non-crystalline In–Ga–Zn oxide with [In]:[Ga]:[Zn] = 1:3:6, Zn atom (bonded to 4 O at 1.92 to 2.04 Å), sample 8, generated by quenching, no defect introduced
functional: HSE06 on r²SCAN geometries
remark: such values missed their lab check; a learned potential made the glass
⁶⁷Zn quadrupole coupling C_Q (eQV_zz/h): -18.1 MHz

amorphous oxide of Ga and Zn in the atomic ratio 1:5, Zn atom (bonded to 4 O at 1.91 to 2.08 Å) (the lower in coupling of 2 such), sample 4, generated by quenching, no defect introduced
functional: r2SCAN
remark: such values missed their lab check; a learned potential made the glass
⁶⁷Zn quadrupole coupling C_Q (eQV_zz/h): 24.2 MHz
electric field gradient asymmetry parameter: 0.74

non-crystalline In–Ga–Zn oxide with [In]:[Ga]:[Zn] = 2:1:3, Zn atom (bonded to 4 O; 3.75 Å from the defect) at an O vacancy (charge 0; the missing O was bonded to 3 In and 1 Zn; nearest metals In at 1.7 Å, Zn at 1.9 Å, In at 2.5 Å, In at 2.6 Å and In at 3.2 Å)
functional: LAK on r²SCAN geometries
remark: such values missed their lab check; a learned potential made the glass; includes a lasting rearrangement of the glass
⁶⁷Zn quadrupole coupling C_Q (eQV_zz/h): -22.6 MHz

amorphous oxide of Ga and Zn in the atomic ratio 1:2, Zn atom (bonded to 4 O; 2.47 Å from the defect) at interstitial H (charge +1; as a hydroxyl; nearest metals Zn at 2.4 Å, Zn at 2.5 Å, Zn at 2.6 Å, Zn at 3.2 Å and Zn at 3.2 Å)
functional: LAK on r²SCAN geometries
remark: such values missed their lab check; a learned potential made the glass
⁶⁷Zn quadrupole coupling C_Q (eQV_zz/h): -11.1 MHz

amorphous oxide of Ga and Zn in the atomic ratio 1:1, Zn atom (bonded to 4 O and 1 H; to 5 O without the defect; 1.73 Å from the defect) at interstitial H (charge -1; as H on metal; nearest metals Zn at 1.7 Å, Zn at 1.7 Å, Ga at 2.6 Å, Ga at 3.0 Å and Zn at 3.4 Å)
functional: HSE06 on r²SCAN geometries
remark: such values missed their lab check; a learned potential made the glass; the structure isn't a minimum in HSE06; usually not the lowest form at this charge
⁶⁷Zn quadrupole coupling C_Q (eQV_zz/h): 22.7 MHz

amorphous Ga-Zn oxide (Ga:Zn = 2:1), Zn atom (bonded to 3 O; 2.93 Å from the defect) at interstitial H (charge +1; as a hydroxyl; nearest metals Ga at 2.3 Å, Ga at 2.5 Å, Ga at 2.5 Å, Ga at 2.7 Å and Zn at 2.8 Å)
functional: LAK on r²SCAN geometries
remark: such values missed their lab check; a learned potential made the glass; includes a lasting rearrangement of the glass; the sign means little, as η is near 1
⁶⁷Zn quadrupole coupling C_Q (eQV_zz/h): 43.0 MHz

non-crystalline In–Ga–Zn oxide with [In]:[Ga]:[Zn] = 5:1:6, Zn atom (bonded to 4 O; 3.83 Å from the defect) at interstitial H (charge +1; as a hydroxyl; nearest metals Zn at 2.4 Å, Ga at 2.6 Å, Zn at 2.6 Å, Zn at 2.7 Å and In at 2.8 Å)
functional: LAK on r²SCAN geometries
remark: such values missed their lab check; a learned potential made the glass
⁶⁷Zn quadrupole coupling C_Q (eQV_zz/h): 10.0 MHz

amorphous oxide of In and Zn in the atomic ratio 1:5, Zn atom (neighbours O at 1.96, 1.96, 2.02 and 2.04 Å; nearest metal Zn at 3.10 Å; 2.66 Å from the defect) at interstitial H (charge +1; as a hydroxyl; nearest metals Zn at 2.4 Å, Zn at 2.4 Å, Zn at 2.5 Å, Zn at 2.6 Å and Zn at 2.7 Å)
functional: LAK on r²SCAN geometries
remark: such values missed their lab check; a learned potential made the glass; includes a lasting rearrangement of the glass
⁶⁷Zn quadrupole coupling C_Q (eQV_zz/h): -14.8 MHz
electric field gradient asymmetry parameter: 0.78

amorphous phase of InGaZnO4 (3 K/ps quench), Zn atom (with a share of the trapped electrons; neighbours O at 2.01, 2.07 and 2.07 Å; nearest metal Ga at 2.40 Å; 1.41 Å from the defect) at an O vacancy with one H 3.6 Å away (charge -1; as H on metal; the missing O was bonded to 2 In and 1 Zn; the metals nearest to the vacant site are Zn at 1.4 Å, Ga at 1.5 Å, In at 2.4 Å, Zn at 2.9 Å and Zn at 3.5 Å)
functional: r2SCAN
remark: such values missed their lab check; a learned potential made the glass; metals trap two of the electrons, and in HSE06 such forms are almost never as stable as charge +1
⁶⁷Zn quadrupole coupling C_Q (eQV_zz/h): -24.6 MHz
electric field gradient asymmetry parameter: 0.52

amorphous In-Zn oxide (In:Zn = 1:2), Zn atom (bonded to 5 O; to 4 O without the defect; 3.60 Å from the defect) at an O vacancy holding one H (charge +1; as H on metal; the missing O was bonded to 1 In and 3 Zn; nearest metals Zn at 1.9 Å, Zn at 1.9 Å, In at 2.4 Å, Zn at 2.8 Å and In at 3.0 Å)
functional: LAK on r²SCAN geometries
remark: such values missed their lab check; a learned potential made the glass; includes a lasting rearrangement of the glass
⁶⁷Zn quadrupole coupling C_Q (eQV_zz/h): 17.7 MHz

amorphous In-Zn oxide (In:Zn = 1:3), Zn atom (bonded to 4 O at 1.96 to 2.15 Å), defect-free, quenched sample 5
functional: r2SCAN
remark: such values missed their lab check; a learned potential made the glass
⁶⁷Zn quadrupole coupling C_Q (eQV_zz/h): 21.6 MHz
electric field gradient asymmetry parameter: 0.57

amorphous oxide of In and Zn in the atomic ratio 2:1, Zn atom (with a share of the trapped electrons; neighbours O at 1.90, 2.07 and 2.13 Å; nearest metal In at 2.56 Å; 3.78 Å from the defect) at interstitial H (charge -1; as a hydroxyl; nearest metals Zn at 2.5 Å, Zn at 2.7 Å, In at 2.7 Å, In at 3.0 Å and In at 3.0 Å)
functional: LAK on r²SCAN geometries
remark: such values missed their lab check; a learned potential made the glass; the structure isn't a minimum in HSE06; it may ionize in a larger cell; metals trap two of the electrons, and in HSE06 such forms are almost never as stable as charge +1; includes a lasting rearrangement of the glass; the sign means little, as η is near 1
⁶⁷Zn quadrupole coupling C_Q (eQV_zz/h): -20.3 MHz
electric field gradient asymmetry parameter: 0.98